Within rev-vdW-DF2, dissociation of adsorbed H$_{2}$O$_{2}$ into 2 adsorbed OH on Ir(111) at an O precoverage of 9.7 nm⁻² (A = 1.03 nm²) (remark: a structure isn't fully relaxed; the layer rearranges into a higher form than its reference, and a lower one may exist; the search may have missed a lower arrangement of the layer) is found to have a d$_{TS}$(O–O) of the breaking bond of 1.87 Å, a modulus of the imaginary harmonic frequency of the transition structure on a rigid slab of 157 cm⁻¹, a Bader charge on the adsorbate in the transition state (net) of -0.26 e and a ZPE correction to E$_{a}$,fwd of -0.07 eV.